Formula	System	Method	Remark	Result
SiI2 adsorbed on Si-terminated Mo3Si(110) precovered with 4.4 Cl per nm²	1.35 nm² cell	RPBE//rev-vdW-DF2	the same calculation in rev-vdW-DF2 missed its lab check on clean surfaces	surface binding energy of the adsorbate, Eb (negative if bound) -1.76 eV
Co(acac)3 adsorbed on Co/Si-terminated CoSi(100) precovered with 1.9 N(CH3)2 per nm²	1.56 nm² cell, acac: acetylacetonate	RPBE//rev-vdW-DF2	the same calculation in rev-vdW-DF2 missed its lab check on clean surfaces	surface binding energy of the adsorbate, Eb (negative if bound) 2.84 eV; E_ads − E_ads(clean surface), positive if weaker 2.05 eV
CH3OH adsorbed on Ru(10-15) precovered with 1.2 chd per nm²	1.69 nm² cell, chd: 1,3-cyclohexadiene	optB88-vdW//rev-vdW-DF2	the same calculation in rev-vdW-DF2 missed its lab check on clean surfaces	surface binding energy of the adsorbate, Eb (negative if bound) -0.85 eV
CH₃CHCH₂ adspecies on the Al termination of Ni₂Al₃(101̄1)	-	rev-vdW-DF2	this method missed its lab check	surface binding energy of the adsorbate, Eb (negative if bound) -1.57 eV; formation energy relative to CH₄(g) and H₂(g) 1.26 eV
Si2Cl6 adsorbed on hydroxylated monoclinic HfO2(-111), with 2.3 terminal OH, 2.3 bridging OH and 2.3 H2O per nm²	coverage 0.76 per nm², intact	HSE06-D3//r2SCAN+rVV10	not checked against measurements; at best metastable, as a reacted form is lower in r2SCAN+rVV10; a bond of the surface opens	adsorption energy, negative when adsorption is favourable -1.99 eV
CH₂CCH₂ adsorbed on the Hf/N-terminated HfN(100) surface	-	optB88-vdW//rev-vdW-DF2	the same calculation in rev-vdW-DF2 missed its lab check	surface binding energy of the adsorbate, Eb (negative if bound) -2.15 eV; formation energy relative to CH₄(g) and H₂(g) 2.49 eV
CH₂CO/Rh(100) adsorption system	-	optB88-vdW//rev-vdW-DF2	the same calculation in rev-vdW-DF2 missed its lab check	surface binding energy of the adsorbate, Eb (negative if bound) -2.20 eV; E_f [CH₄(g)/H₂O(g)/H₂(g) reference] 1.58 eV
H₂O₂ adsorbed on Ir(111) precovered with 2.5 Me-amd per nm²	1.61 nm² cell, Me-amd: N,N'-dimethylacetamidinate	r2SCAN+rVV10//rev-vdW-DF2	the same calculation in rev-vdW-DF2 missed its lab check on clean surfaces	surface binding energy of the adsorbate, Eb (negative if bound) -0.94 eV
Si(OEt)4 adsorbed on bare hexagonal La2O3(0001)	coverage 0.83 per nm², intact	HSE06-D3//r2SCAN+rVV10	not checked against measurements	adsorption energy, negative when adsorption is favourable -2.86 eV
RuO₄ adsorption on Ge(100)-2×1 with a single H on each atom of every dimer	adsorbed without dissociation, 0.78/nm²	HSE06-D3//r2SCAN+rVV10	not checked against measurements; the gap nearly closes, so it's sensitive to the cell and method; at best metastable, as a reacted form is lower in r2SCAN+rVV10	adsorption energy, negative when adsorption is favourable -0.55 eV
ZrCl4 adsorbed on GaAs(110), with one OH on each top Ga and one H on each top As	coverage 0.74 per nm², intact	rev-vdW-DF2//r2SCAN+rVV10	not checked against measurements; the surface is metastable, as it has a lower form; at best metastable, as a reacted form is lower in r2SCAN+rVV10	adsorption energy, negative when adsorption is favourable -1.45 eV
Al(CH₃)₃(ads) on Al₃Sc(111) (Al/Sc-terminated, precovered with Cp at 3.0 × 10¹⁴ cm⁻²)	2.03 nm² of surface per periodic cell	rev-vdW-DF2	this method missed its lab check on clean surfaces; the surface itself rearranges; may include a further rebuilding of the surface	surface binding energy of the adsorbate, Eb (negative if bound) -0.55 eV
O₂ adsorbed on graphite(0001)	adsorbed without dissociation, 0.77/nm²	r2SCAN+rVV10	not checked against measurements	adsorption energy, negative when adsorption is favourable -0.13 eV
atomic Cl adsorbed on Al-terminated Al3Ta(110) precovered with 9.3 C per nm²	1.4 nm² cell	RPBE//rev-vdW-DF2	the same calculation in rev-vdW-DF2 missed its lab check on clean surfaces; the surface itself rearranges; the layer rearranges into a lower form than its reference; the layer has a lower arrangement that the search missed; the search may have missed a lower arrangement of the layer; may include a further rebuilding of the surface	surface binding energy of the adsorbate, Eb (negative if bound) -4.20 eV
EtSH adsorbed on AlN(0001), with OH on three in four of the top Al atoms and H2O on the rest	adsorbed without dissociation, 1.00/nm²	RPBE-D3//r2SCAN+rVV10	not checked against measurements; the slab has an unscreened polarization field; the surface is metastable, as it has a lower form	adsorption energy, negative when adsorption is favourable -0.43 eV
AlH(CH3)2 adsorbed on Al-terminated Al3Ti(110) precovered with 3.6 CH3CH(CH3)O per nm²	1.4 nm² cell	r2SCAN+rVV10//rev-vdW-DF2	the same calculation in rev-vdW-DF2 missed its lab check on clean surfaces; the layer rearranges into a higher form than its reference, and a lower one may exist; an adsorbed state may be short-lived	surface binding energy of the adsorbate, Eb (negative if bound) -0.81 eV